DFT results

Q: What does r²SCAN+rVV10 shifted to the HSE06 gap give for C8H14O4 (P2_1/c, monoclinic)?
A: The onset of direct absorption at 1 per μm is 7.34 eV, the computed onset above band gap is 0.36 eV, the onset of direct absorption at 10 per μm is 8.09 eV, the direct absorption at 589 nm is 0.00 per μm and the efficiency of an ideal solar cell 0.5 μm thick by direct absorption is 0.0 %.

Task: estimate the r²SCAN shifted to the HSE06 gap result for NaHg(SO4)F (C2/c, monoclinic).
Answer: onset of direct absorption at 1 per μm 4.57 eV, computed onset above band gap 0.86 eV, onset of direct absorption at 10 per μm 5.25 eV, direct absorption at 589 nm 0.00 per μm and efficiency of an ideal solar cell 0.5 μm thick by direct absorption 0.0 %

Q: What does r²SCAN+rVV10 shifted to the HSE06 gap give for SOF2 (P2_1/c, monoclinic)?
A: The onset of direct absorption at 1 per μm is 7.03 eV, the computed onset above band gap is 0.12 eV, the onset of direct absorption at 10 per μm is 7.13 eV, the direct absorption at 589 nm is 0.00 per μm and the efficiency of an ideal solar cell 0.5 μm thick by direct absorption is 0.0 %.

Q: What does r²SCAN+rVV10 shifted to the HSE06 gap give for CsPuSnCl6 (C2, monoclinic)?
A: The onset of direct absorption at 1 per μm is 4.87 eV, the computed onset above band gap is 1.40 eV, the onset of direct absorption at 10 per μm is 6.02 eV, the direct absorption at 589 nm is 0.00 per μm and the efficiency of an ideal solar cell 0.5 μm thick by direct absorption is 0.2 %.

Q: What does r²SCAN+rVV10 shifted to the HSE06 gap give for LiPbBiCl6 (P-31c, trigonal)?
A: The onset of direct absorption at 1 per μm is 3.96 eV, the computed onset above band gap is 0.06 eV, the onset of direct absorption at 10 per μm is 4.44 eV, the direct absorption at 589 nm is 0.00 per μm and the efficiency of an ideal solar cell 0.5 μm thick by direct absorption is 0.0 %.

Q: What does r²SCAN+rVV10 shifted to the HSE06 gap give for C13H7F4N (P2_1, monoclinic)?
A: The onset of direct absorption at 1 per μm is 3.57 eV, the computed onset above band gap is 0.52 eV, the onset of direct absorption at 10 per μm is 3.58 eV, the direct absorption at 589 nm is 0.00 per μm and the efficiency of an ideal solar cell 0.5 μm thick by direct absorption is 0.8 %.

Task: estimate the r²SCAN+rVV10 shifted to the HSE06 gap result for C9H6N2O5 (P-1, triclinic).
Answer: onset of direct absorption at 1 per μm 2.98 eV, computed onset above band gap 0.06 eV, onset of direct absorption at 10 per μm 3.09 eV, direct absorption at 589 nm 0.00 per μm and efficiency of an ideal solar cell 0.5 μm thick by direct absorption 4.7 %

Q: What does r²SCAN+rVV10 shifted to the HSE06 gap give for BN2H7 (Pbcn)?
A: The onset of direct absorption at 1 per μm is 7.73 eV, the computed onset above band gap is 0.44 eV, the onset of direct absorption at 10 per μm is 8.14 eV, the direct absorption at 589 nm is 0.00 per μm and the efficiency of an ideal solar cell 0.5 μm thick by direct absorption is 0.0 %.

Q: What does r²SCAN shifted to the HSE06 gap + spin-orbit coupling give for AcSAt (R-3m, rhombohedral)?
A: The onset of direct absorption at 1 per μm is 3.58 eV, the computed onset above band gap is 0.42 eV, the onset of direct absorption at 10 per μm is 3.73 eV, the direct absorption at 589 nm is 0.00 per μm and the efficiency of an ideal solar cell 0.5 μm thick by direct absorption is 0.9 %.

Q: What does r²SCAN+rVV10 shifted to the HSE06 gap give for Ca2SI2 (R-3m, rhombohedral)?
A: The onset of direct absorption at 1 per μm is 4.37 eV, the computed onset above band gap is 0.67 eV, the onset of direct absorption at 10 per μm is 4.60 eV, the direct absorption at 589 nm is 0.00 per μm and the efficiency of an ideal solar cell 0.5 μm thick by direct absorption is 0.0 %.

Q: What does r²SCAN shifted to the HSE06 gap give for Rb2KMg3H9 (R-3m, rhombohedral)?
A: The onset of direct absorption at 1 per μm is 4.90 eV, the computed onset above band gap is 0.97 eV, the onset of direct absorption at 10 per μm is 5.59 eV, the direct absorption at 589 nm is 0.00 per μm and the efficiency of an ideal solar cell 0.5 μm thick by direct absorption is 0.0 %.

Task: estimate the r²SCAN+U shifted to the HSE06 gap result for Sr2La2MgMnO8 (Pmm2, orthorhombic).
Answer: onset of direct absorption at 1 per μm 3.82 eV, computed onset above band gap 0.07 eV, onset of direct absorption at 10 per μm 4.61 eV, direct absorption at 589 nm 0.00 per μm and efficiency of an ideal solar cell 0.5 μm thick by direct absorption 0.2 %

Task: estimate the r²SCAN shifted to the HSE06 gap result for KAlGe2O6 (C2/c, monoclinic).
Answer: onset of direct absorption at 1 per μm 5.79 eV, computed onset above band gap 0.48 eV, onset of direct absorption at 10 per μm 6.53 eV, direct absorption at 589 nm 0.00 per μm and efficiency of an ideal solar cell 0.5 μm thick by direct absorption 0.0 %

Q: What does r²SCAN shifted to the HSE06 gap + spin-orbit coupling give for CsTlIBr (R3m, rhombohedral)?
A: The onset of direct absorption at 1 per μm is 3.63 eV, the computed onset above band gap is 0.12 eV, the onset of direct absorption at 10 per μm is 4.14 eV, the direct absorption at 589 nm is 0.00 per μm and the efficiency of an ideal solar cell 0.5 μm thick by direct absorption is 0.8 %.

Q: What does r²SCAN shifted to the HSE06 gap + spin-orbit coupling give for Bi6MgO7(PO4)2 (C2, monoclinic)?
A: The onset of direct absorption at 1 per μm is 4.00 eV, the computed onset above band gap is 0.19 eV, the onset of direct absorption at 10 per μm is 4.52 eV, the direct absorption at 589 nm is 0.00 per μm and the efficiency of an ideal solar cell 0.5 μm thick by direct absorption is 0.1 %.

Q: What does r²SCAN shifted to the HSE06 gap give for KAlGe3O8 (Cm, monoclinic)?
A: The onset of direct absorption at 1 per μm is 5.65 eV, the computed onset above band gap is 0.54 eV, the onset of direct absorption at 10 per μm is 6.39 eV, the direct absorption at 589 nm is 0.00 per μm and the efficiency of an ideal solar cell 0.5 μm thick by direct absorption is 0.0 %.

Task: estimate the r²SCAN+U shifted to the HSE06 gap result for Ce(OH)2F (P21/m).
Answer: onset of direct absorption at 1 per μm 3.79 eV, computed onset above band gap 0.02 eV, onset of direct absorption at 10 per μm 6.98 eV, direct absorption at 589 nm 0.00 per μm and efficiency of an ideal solar cell 0.5 μm thick by direct absorption 0.2 %

Q: What does r²SCAN+rVV10 shifted to the HSE06 gap give for AgB2PO6 (C2/c, monoclinic)?
A: The onset of direct absorption at 1 per μm is 4.08 eV, the computed onset above band gap is 0.27 eV, the onset of direct absorption at 10 per μm is 6.64 eV, the direct absorption at 589 nm is 0.00 per μm and the efficiency of an ideal solar cell 0.5 μm thick by direct absorption is 0.0 %.

Q: What does r²SCAN+rVV10 shifted to the HSE06 gap give for Cs2AgNbS4 (Fddd, orthorhombic)?
A: The onset of direct absorption at 1 per μm is 2.97 eV, the computed onset above band gap is 0.18 eV, the onset of direct absorption at 10 per μm is 3.46 eV, the direct absorption at 589 nm is 0.00 per μm and the efficiency of an ideal solar cell 0.5 μm thick by direct absorption is 4.6 %.

Q: What does r²SCAN shifted to the HSE06 gap give for Cs2SnTe3O12 (R-3m, rhombohedral)?
A: The onset of direct absorption at 1 per μm is 3.47 eV, the computed onset above band gap is 0.85 eV, the onset of direct absorption at 10 per μm is 4.53 eV, the direct absorption at 589 nm is 0.00 per μm and the efficiency of an ideal solar cell 0.5 μm thick by direct absorption is 1.2 %.

Task: estimate the r²SCAN shifted to the HSE06 gap result for Na2ZnSiO4 (Pna2_1, orthorhombic).
Answer: onset of direct absorption at 1 per μm 5.62 eV, computed onset above band gap 0.55 eV, onset of direct absorption at 10 per μm 6.26 eV, direct absorption at 589 nm 0.00 per μm and efficiency of an ideal solar cell 0.5 μm thick by direct absorption 0.0 %

Task: estimate the r²SCAN shifted to the HSE06 gap result for Li3RhF6 (R-3).
Answer: onset of direct absorption at 1 per μm 4.76 eV, computed onset above band gap 0.08 eV, onset of direct absorption at 10 per μm 7.82 eV, direct absorption at 589 nm 0.00 per μm and efficiency of an ideal solar cell 0.5 μm thick by direct absorption 0.0 %

Q: What does r²SCAN+rVV10 shifted to the HSE06 gap give for C2H5Cd2N5O8S2 (P-1, triclinic)?
A: The onset of direct absorption at 1 per μm is 5.71 eV, the computed onset above band gap is 1.54 eV, the onset of direct absorption at 10 per μm is 5.91 eV, the direct absorption at 589 nm is 0.00 per μm and the efficiency of an ideal solar cell 0.5 μm thick by direct absorption is 0.0 %.

Task: estimate the r²SCAN shifted to the HSE06 gap result for VO(AsO4) (Pnma).
Answer: onset of direct absorption at 1 per μm 3.67 eV, computed onset above band gap 0.08 eV, onset of direct absorption at 10 per μm 4.12 eV, direct absorption at 589 nm 0.00 per μm and efficiency of an ideal solar cell 0.5 μm thick by direct absorption 0.7 %